Simulation summary

HfAl in #63, 0.2 atomic percent excess hafnium | PBEsol + dilute-defect thermodynamics (remark: the same calculation in r2SCAN missed its lab check on diffusion in compounds) | effective activation energy for diffusion via Al interstitials along the b axis at 300 °C (formation + migration) 5.14 eV
Al5Mo in #167, 0.2 atomic percent excess aluminum | RPBE + dilute-defect thermodynamics (remark: the same calculation in r2SCAN missed its lab check on diffusion in compounds; a lower path may exist) | Q_eff (Al interstitial, ∥ c, 300 °C), formation plus migration 4.52 eV | Q_eff (Mo interstitial, ∥ c, 300 °C), formation plus migration 7.52 eV